- the gas-phase oxidative addition Rh(Me-amd)(CO) + HF → RhH(Me-amd)F(CO), Me-amd: N,N'-dimethylacetamidinate: PBE0-D3(BJ)//ωB97X-D3(BJ) (remark: the same calculation in ωB97M-V missed its lab check on activation energies) ΔH‡ (298 K, singlet path, vs. separated reactants) 6.1 kJ/mol
- the gas-phase protolysis SiCl2(CH3)(N(CH3)2) + HCl → SiCl3N(CH3)2 + CH4: PBE0-D3(BJ)//ωB97X-D3(BJ) (remark: the same calculation in ωB97M-V missed its lab check on activation energies) ΔH‡ (298 K, singlet path, vs. separated reactants) 174.4 kJ/mol
- homogeneous gas reaction in which Ni(CO)₃ oxidatively adds HF to afford NiHF(CO)₃: PW6B95-D3(BJ)//ωB97X-D3(BJ) (remark: the same calculation in ωB97M-V missed its lab check on activation energies) ΔH‡ (298 K, singlet path, vs. separated reactants) 162.4 kJ/mol
- gas-phase reaction CoCp2 + SiCl(OSiH3)3 → CoCpCl + Si(OSiH3)3(cyclo[CHCHCHCHCH]), second reactant: a molecular model of a chloride; surface modeled: silica: r²SCAN-D4//ωB97X-D3(BJ) (remark: not checked against measurements; part of the path wasn't followed, so the barrier may be higher) enthalpy of activation at 298 K (doublet pathway, from separated reactants) 137.4 kJ/mol
- abstraction reaction CH₃ + V(N(CH₃)₂)4 → V(CH₃NCH₂)(N(CH₃)₂)3 + CH₄ (gas phase): ωB97M-V//ωB97X-D3(BJ) (remark: this method missed its lab check on activation energies) enthalpy barrier at 298 K with respect to the free reactants on the triplet potential energy surface 29.4 kJ/mol
- gas-phase abstraction by atomic O from Cu(iPr-amd), giving Cu(CH₃CH(CH₂)NC(CH₃)NCH(CH₃)CH₃) and OH, iPr-amd: N,N'-diisopropylacetamidinate: ωB97M-V//ωB97X-D3(BJ) (remark: this method missed its lab check on activation energies; the saddle lies below the separated products) enthalpy barrier at 298 K with respect to the free reactants on the triplet potential energy surface -184.2 kJ/mol
- gas-phase protonolysis of the Cp ligand of Rh(cod)Cp by PH₃, forming Rh(PH₂)(cod) and CpH, cod: 1,5-cyclooctadiene: PBE0-D3(BJ)//ωB97X-D3(BJ) (remark: the same calculation in ωB97M-V missed its lab check on activation energies; the saddle lies below the separated products) ΔH‡ (298 K, singlet path, vs. separated reactants) 90.0 kJ/mol
- AlH(CH₃)₂(g) + (CH₃)₃CNH₂(g) → AlH((CH₃)₃CNH)(CH₃)(g) + CH₄(g): CCSD(T)//ωB97X-D3(BJ) (remark: the same calculation in ωB97M-V missed its lab check on activation energies) ΔH‡ (298 K, singlet path, vs. separated reactants) 13.7 kJ/mol
- protolytic cleavage of a ligand from IrF₆ by (CH₃)₂NNH₂ yielding Ir(CH₃N(CH₃)NH)F₅ and HF in the gas phase: r²SCAN-D4//ωB97X-D3(BJ) (remark: the same calculation in ωB97M-V missed its lab check on activation energies; strong spin-orbit coupling is left out) enthalpy of activation at 298 K (doublet pathway, from separated reactants) 32.2 kJ/mol
- the gas-phase abstraction Cu(P(CH3)3)Cp + OH → Cu(P(CH2)(CH3)2)Cp + H2O: PW6B95-D3(BJ)//ωB97X-D3(BJ) (remark: the same calculation in ωB97M-V missed its lab check on activation energies) enthalpy of activation at 298 K (doublet pathway, from separated reactants) -63.5 kJ/mol
- the gas-phase protolysis YCp3 + N2H4 → Y(NH2NH)Cp2 + CpH: PW6B95-D3(BJ)//ωB97X-D3(BJ) (remark: the same calculation in ωB97M-V missed its lab check on activation energies; the saddle lies below the separated products) ΔH‡ (298 K, singlet path, vs. separated reactants) 52.1 kJ/mol
- the gas-phase ligand exchange SiHCl3 + GeH4 → SiH2Cl2 + GeH3Cl: ωB97M-V//ωB97X-D3(BJ) (remark: not checked against measurements) ΔH‡ (298 K, singlet path, vs. separated reactants) 198.1 kJ/mol
- Rh(C₂H₄)(acac) + H₂S → RhH(C₂H₄)(acac)(SH) (gas phase, oxidative addition), acac: acetylacetonate: r²SCAN-D4//ωB97X-D3(BJ) (remark: the same calculation in ωB97M-V missed its lab check on activation energies) ΔH‡ (298 K, singlet path, vs. separated reactants) -132.5 kJ/mol
- protolytic elimination of HBr from BBr₂F + HF to form BBrF₂ in the gas phase: PW6B95-D3(BJ)//ωB97X-D3(BJ) (remark: the same calculation in ωB97M-V missed its lab check on activation energies) ΔH‡ (298 K, singlet path, vs. separated reactants) 43.2 kJ/mol
- protolytic elimination of HCl from SiHCl₂OCH₃ + CH₃OH to form SiHCl(OCH₃)₂ in the gas phase: PW6B95-D3(BJ)//ωB97X-D3(BJ) (remark: the same calculation in ωB97M-V missed its lab check on activation energies; part of the path wasn't followed, so the barrier may be higher) ΔH‡ (298 K, singlet path, vs. separated reactants) 45.6 kJ/mol
- the gas-phase protolysis B(CH3)3 + HI → BI(CH3)2 + CH4: CCSD(T)//ωB97X-D3(BJ) (remark: the same calculation in ωB97M-V missed its lab check on activation energies; its basis overbinds saddles with such heavy atoms, so the barrier is probably too low) ΔH‡ (298 K, singlet path, vs. separated reactants) 64.4 kJ/mol